{"compound": "VZr2Se2S4", "space_group": "C2/m", "method": "rVV10", "bulk modulus [GPa]": 39}
{"compound": "Sb2GeS", "space_group": "I-42d", "method": "BEEF-vdW", "volume [Å³ per atom]": 31.2}
{"compound": "rhombohedral GdNiO₃ (gadolinium nickelate)", "space_group": "R3̄c, no. 167", "method": "PET-OMat-S (machine-learned potential)", "lowest optical phonon at the zone centre (negative if imaginary) [cm⁻¹]": 26.23}
{"compound": "tetragonal BaLaTi₂O₆ (barium lanthanum titanium oxide)", "space_group": "P4/mmm, no. 123", "method": "DFT (PBEsol)", "density of states within about 0.2 eV of the Fermi level [states/eV per atom]": 0.257, "shear modulus (Hill average) [GPa]": 103.6, "Young's modulus (Hill average) [GPa]": 262.9, "elastic constant C11 [GPa]": 334.7, "elastic constant C12 [GPa]": 119.2, "elastic constant C13 [GPa]": 110.9}